Calculated properties

Q: What does r²SCAN+rVV10 shifted to the HSE06 gap give for C8H14N2O7 (P-1)?
A: The direct absorption edge (α = 1 μm⁻¹) is 5.62 eV, the computed onset–gap separation (E_onset − E_gap) is 0.02 eV, the direct absorption edge (α = 10 μm⁻¹) is 5.63 eV, the direct optical absorption coefficient α at λ = 589 nm is 0.00 per μm and the ideal solar cell efficiency for a 0.5 μm thick absorber with direct absorption only is 0.0 %.

Q: What does r²SCAN+rVV10 shifted to the HSE06 gap give for SiS2-type beryllium iodide?
A: The direct absorption edge (α = 1 μm⁻¹) is 5.17 eV, the computed onset–gap separation (E_onset − E_gap) is 0.39 eV, the direct absorption edge (α = 10 μm⁻¹) is 5.69 eV, the direct optical absorption coefficient α at λ = 589 nm is 0.00 per μm and the ideal solar cell efficiency for a 0.5 μm thick absorber with direct absorption only is 0.0 %.

Task: estimate the r²SCAN+U shifted to the HSE06 gap result for Bi2MnScO6 (C2/c, #15).
Answer: direct absorption edge (α = 1 μm⁻¹) 3.36 eV, computed onset–gap separation (E_onset − E_gap) 0.03 eV, direct absorption edge (α = 10 μm⁻¹) 4.24 eV, direct optical absorption coefficient α at λ = 589 nm 0.00 per μm and ideal solar cell efficiency for a 0.5 μm thick absorber with direct absorption only 1.6 %

Q: What does r²SCAN shifted to the HSE06 gap give for MgHfTeO6 (P-31c)?
A: The direct absorption edge (α = 1 μm⁻¹) is 4.83 eV, the computed onset–gap separation (E_onset − E_gap) is 0.09 eV, the direct absorption edge (α = 10 μm⁻¹) is 5.51 eV, the direct optical absorption coefficient α at λ = 589 nm is 0.00 per μm and the ideal solar cell efficiency for a 0.5 μm thick absorber with direct absorption only is 0.0 %.

Q: What does r²SCAN+rVV10 shifted to the HSE06 gap give for C11H12ClNO3 (P-1, #2)?
A: The direct absorption edge (α = 1 μm⁻¹) is 3.61 eV, the computed onset–gap separation (E_onset − E_gap) is 0.07 eV, the direct absorption edge (α = 10 μm⁻¹) is 3.62 eV, the direct optical absorption coefficient α at λ = 589 nm is 0.00 per μm and the ideal solar cell efficiency for a 0.5 μm thick absorber with direct absorption only is 0.8 %.

Q: What does r²SCAN+U+rVV10 shifted to the HSE06 gap give for Cs2VCl4 (I4/mmm, #139)?
A: The direct absorption edge (α = 1 μm⁻¹) is 5.44 eV, the computed onset–gap separation (E_onset − E_gap) is 1.38 eV, the direct absorption edge (α = 10 μm⁻¹) is 5.63 eV, the direct optical absorption coefficient α at λ = 589 nm is 0.00 per μm and the ideal solar cell efficiency for a 0.5 μm thick absorber with direct absorption only is 0.0 %.

Q: What does r²SCAN shifted to the HSE06 gap give for RbK2PrV2O8 (P-3m1, #164) (remark: 4f levels left out)?
A: The direct absorption edge (α = 1 μm⁻¹) is 5.06 eV, the computed onset–gap separation (E_onset − E_gap) is 0.07 eV, the direct absorption edge (α = 10 μm⁻¹) is 5.35 eV, the direct optical absorption coefficient α at λ = 589 nm is 0.00 per μm and the ideal solar cell efficiency for a 0.5 μm thick absorber with direct absorption only is 0.0 %.

Q: What does r²SCAN+U shifted to the HSE06 gap give for CoGaCr2O6 (R3, #146)?
A: The direct absorption edge (α = 1 μm⁻¹) is 3.63 eV, the computed onset–gap separation (E_onset − E_gap) is 0.12 eV, the direct absorption edge (α = 10 μm⁻¹) is 3.79 eV, the direct optical absorption coefficient α at λ = 589 nm is 0.00 per μm and the ideal solar cell efficiency for a 0.5 μm thick absorber with direct absorption only is 0.8 %.

Task: estimate the r²SCAN shifted to the HSE06 gap result for Cs2KBO3 (C2, #5).
Answer: direct absorption edge (α = 1 μm⁻¹) 4.84 eV, computed onset–gap separation (E_onset − E_gap) 0.81 eV, direct absorption edge (α = 10 μm⁻¹) 5.57 eV, direct optical absorption coefficient α at λ = 589 nm 0.00 per μm and ideal solar cell efficiency for a 0.5 μm thick absorber with direct absorption only 0.0 %

Task: estimate the r²SCAN shifted to the HSE06 gap result for K6CuSi2O8 (P-1, #2).
Answer: direct absorption edge (α = 1 μm⁻¹) 3.81 eV, computed onset–gap separation (E_onset − E_gap) 0.01 eV, direct absorption edge (α = 10 μm⁻¹) 3.81 eV, direct optical absorption coefficient α at λ = 589 nm 0.00 per μm and ideal solar cell efficiency for a 0.5 μm thick absorber with direct absorption only 0.1 %

Task: estimate the r²SCAN shifted to the HSE06 gap result for K4Ac3BiO8 (R-3m).
Answer: direct absorption edge (α = 1 μm⁻¹) 4.57 eV, computed onset–gap separation (E_onset − E_gap) 0.14 eV, direct absorption edge (α = 10 μm⁻¹) 4.57 eV, direct optical absorption coefficient α at λ = 589 nm 0.00 per μm and ideal solar cell efficiency for a 0.5 μm thick absorber with direct absorption only 0.0 %

Task: estimate the r²SCAN+rVV10 shifted to the HSE06 gap result for C9H11IO3 (P-1, #2).
Answer: direct absorption edge (α = 1 μm⁻¹) 5.17 eV, computed onset–gap separation (E_onset − E_gap) 0.12 eV, direct absorption edge (α = 10 μm⁻¹) 6.23 eV, direct optical absorption coefficient α at λ = 589 nm 0.00 per μm and ideal solar cell efficiency for a 0.5 μm thick absorber with direct absorption only 0.0 %